Simulation summary

Compound	System	Theory	Remark	Result
hydrogen impurity at the CSL Σ9 (221)[1-10] symmetric tilt boundary in fcc copper	0.77 nm² per solute atom	RPBE	the same calculation in r2SCAN missed its lab check	solute binding energy at the most stable site relative to an interstitial site in bulk Cu, negative if bound -0.15 eV
C at the coincidence interface of Cu(111) with C-terminated 3C-SiC(-1-1-1)	Cu-site substitutional solute 0.5 Å off the interface plane, 1 solute per 0.72 nm², 13:9 surface-cell ratio, 13.9° in-plane rotation, SiC under -1.4% and -1.4% strain	r²SCAN	not checked against measurements; an idealized interface, with no sites tried inside the SiC; the solute relaxes over 1 Å off that site	energy of the segregated solute minus that of the solute on an interstitial site in bulk Cu -0.18 eV
C at the coherent interface of Cu(111) with two sheets of h-BN	one solute atom per 0.66 nm², matched at 1:1 surface cells, rotated by 0°, BN strained by 0.7% and 0.7%	rev-vdW-DF2	not checked against measurements; an idealized interface, with no sites tried inside the BN	solute binding energy at the most stable site relative to an interstitial site in bulk Cu, negative if bound -0.21 eV
O at the coincidence interface of Cu(111) with N-terminated WC-type TaN(0001)	substituting on the most compressed Cu site, one solute atom per 0.66 nm², matched at 4:3 surface cells, rotated by 30°, TaN strained by -0.6% and -0.6%	r²SCAN	not checked against measurements; an idealized interface, with no sites tried inside the TaN	energy of the segregated solute minus that of the solute on an interstitial site in bulk Cu 0.03 eV
C segregated to the coincidence interface between Cu(001) and TiN(001)	area per solute 0.83 nm², supercell with 13:9 surface cells, rotation angle 33.7°, in-plane strains in TiN of 1.5% and 1.5%	RPBE	not checked against measurements; an idealized interface, with no sites tried inside the TiN	solute binding energy at the most stable site relative to an interstitial site in bulk Cu, negative if bound -1.12 eV
B at the coincidence interface between Cu(111) and bcc Ta(110)	0.78 nm² of interface per solute atom, supercell with 14:10 surface cells, rotation angle 10.2°, in-plane strains in Ta of 3.1% and -2.7%	GGA-PBEsol	not checked against measurements; an idealized interface, with no sites tried inside the Ta	solute binding energy at the most stable site relative to an interstitial site in bulk Cu, negative if bound -1.80 eV
N at the CSL interface of Cu(111) with two graphene layers	most stable interstitial site, one solute atom per 0.66 nm², matched at 12:13 surface cells, rotated by 16.1°, graphene strained by -1.5% and -1.5%	r2SCAN+rVV10	not checked against measurements; an idealized interface, with no sites tried inside the graphene	energy of the segregated solute minus that of the solute on an interstitial site in bulk Cu -0.54 eV
O at the coincidence interface of Cu(111) with O-terminated α-Al2O3(0001)	Cu-site substitutional solute 1.8 Å off the interface plane, 1 solute per 0.72 nm², 13:4 surface-cell ratio, 13.9° in-plane rotation, Al2O3 under -4.2% and -4.2% strain	r²SCAN	not checked against measurements; an idealized interface, with no sites tried inside the Al2O3; the host has moments that may be an artifact; the solute relaxes over 1 Å off that site	energy of the segregated solute minus that of the solute on an interstitial site in bulk Cu -0.87 eV